WC gives BaCrS2O8 (R-3, No. 148) a net spin moment of 0.33 Bohr magnetons per atom.